Simulation summary

Compound	Space group	System	Method	Result
orthorhombic iron hafnium oxide FeHfO<sub>3</sub>	Pnma	-	r²SCAN+U	volume 11.5 Å3/atom
rhombohedral Na<sub>2</sub>Mg<sub>5</sub>Al<sub>18</sub>O<sub>32</sub>F<sub>2</sub>	R3m	-	DFT (r2SCAN)	shear modulus 57 GPa; E-modulus 151 GPa
rhombohedral Na<sub>2</sub>LaSb<sub>4</sub>O<sub>12</sub>Br	R-3	-	r²SCAN+rVV10	volume 15.9 Å3/atom
K2HgAs6O15	P3	-	r²SCAN+rVV10	volume 13.1 Å3/atom
Sc2Mo3O12	Pbcn	(100) surface	DFT (r2SCAN)	ionization energy 8.46 eV
trigonal NiIrPt intermetallic	P-3m1	-	DFT (LDA)	bulk modulus B<sub>0</sub> 319 GPa
orthorhombic lithium gallium tin oxide LiGaSn<sub>2</sub>O<sub>6</sub>	Pnn2	-	r²SCAN+rVV10	enthalpy of formation -2.02 eV per atom
rhombohedral BeAlO<sub>2</sub>(OH)	R3m	-	r²SCAN+rVV10	net spin moment 0.00 μB per atom